Simulation summary

- Fe(110)–monolayer SnS2 interface: r²SCAN+rVV10 (remark: the sheet didn't stay whole) unrelaxed separation energy per unit area 4.283 J m-2, interlayer distance 1.776 Å, contact work function 4.993 eV, vacuum level shift on adding the 2D layer 0.371 eV
- Pm-3m ScPt(110) on C2/m In2Si2O7(110): r²SCAN+rVV10 (remark: this method failed a lab check: work of separation) ideal work of separation (W_sep) 2.40 J m-2
- platinum substitution for nickel at the NiSi(100)/Si(111) interface, 1.3×10¹⁴ cm⁻²: r²SCAN (remark: an idealized interface; this method failed its lab check) change in n-type Schottky barrier height (doped − undoped) 0.00 eV
- Li_i at the Si0.75Ge0.25/Si(110) heterointerface, 1.19×10¹⁴ cm⁻²: HSE (remark: the alloy is an ordered stand-in) interfacial segregation energy (Si bulk reference) -0.06 eV, interfacial segregation energy relative to bulk Si0.75Ge0.25 0.01 eV, dopant energy difference (Si0.75Ge0.25 interior minus Si interior) -0.07 eV
- Cmcm TiSi2(001) on P-4m2 Si3Ge(210) [diamond structure (310)]: r²SCAN+rVV10 (remark: this method failed a lab check: work of separation) ideal work of separation (W_sep) 1.85 J m-2
- film of cubic CoAl2O4(100) on cubic GeTe(100): r²SCAN+rVV10 ideal work of separation (W_sep) 1.28 J m-2, shortest interatomic distance across the interface 1.90 Å, interface dipole (ID) 0.73 eV
- Pm-3m PdCu3(100) on I-42m Cu2ZnGeSe4(001): r²SCAN+rVV10 with HSE06 band edges (remark: this method failed a lab check: a barrier's change between two metals on one substrate) barrier height ΦBn 0.00 eV, barrier height ΦBp 0.79 eV
- film of fcc Ag(111) on C15 LuIr2(111): r²SCAN+rVV10 ideal work of separation (W_sep) 2.70 J m-2, shortest interatomic distance across the interface 2.68 Å, contact potential difference 0.44 eV
- largely disordered SrZr–a-HfO2 interface, with 7 O/nm² at the interface: r²SCAN (remark: a learned potential made the glass; this method failed its lab check) gate electrode EWF 3.140 eV
- film of tetragonal Bi2OS2(001) on trigonal La2O3(0001): r²SCAN+rVV10 ideal work of separation (W_sep) 0.44 J m-2, shortest interatomic distance across the interface 2.91 Å, interface dipole (ID) 0.25 eV
- film of cubic BaS(100) on hexagonal SrAgP(10-12): r²SCAN+rVV10 ideal work of separation (W_sep) 0.76 J m-2, shortest interatomic distance across the interface 2.62 Å, interface dipole (ID) -1.33 eV
- film of cubic NbC(100) on α-Li3N(11-20): r²SCAN+rVV10 shortest interatomic distance across the interface 1.98 Å, interface dipole (ID) 1.22 eV
- Ga_Si at the C49-TiSi2(021)/Si(110) interface, 1.19×10¹⁴ cm⁻²: HSE (remark: an idealized interface; the same calculation in r2SCAN failed its lab check) change in n-type Schottky barrier height (doped − undoped) 0.13 eV
- Be substituting for Ge at the interface between GaAs and the Ge(110) substrate, 1.46×10¹⁴ cm⁻²: HSE interfacial segregation energy (Ge bulk reference) -0.13 eV
- Ir(111) coating on SiO2(001) (α-cristobalite type): r²SCAN+rVV10 with HSE06 band edges barrier height ΦBn 3.98 eV
- film of rhombohedral YOF(0001) on cubic BaS(100): r²SCAN+rVV10 ideal work of separation (W_sep) 0.37 J m-2, shortest interatomic distance across the interface 2.77 Å, interface dipole (ID) 0.30 eV